Computed values

Q: What does HSE06 give for Mg5SeTe4 (I-4m2) (-2% biaxial strain in the (001) plane)?
A: The theoretical min. direct gap is 3.042 eV.

Q: What does PBEsol give for cubic AlCuIrTa (#216) (remark: doubtful: the gap is so narrow that the bands may be crossed or inverted)?
A: The theoretical min. direct gap is 1.064 eV.

Task: estimate the OFR2 result for NaLuS2 (R-3m).
Answer: theoretical min. direct gap 3.279 eV

Q: What does r²SCAN give for cubic HfK2TeO6 (#225) (ε_[001] = +1.2%, uniaxial)?
A: The theoretical min. direct gap is 3.159 eV.

Task: estimate the HSE06 result for delafossite CoCuO2 (#166).
Answer: theoretical min. direct gap 3.216 eV

Task: estimate the HSE06 result for tetragonal Bi2Na2O2SSe (#99) (uniaxial ε_[001] = +1.5%, ε⊥ = 0).
Answer: theoretical min. direct gap 2.070 eV

Q: What does DD-r2SCANH give for rhombohedral BeRb2Cs2AsP (#160) (+2.25% equibiaxial strain in (0001))?
A: The theoretical min. direct gap is 2.224 eV.

Task: estimate the PBEsol result for orthorhombic Lu4PbBaO8 (#38).
Answer: theoretical min. direct gap 2.887 eV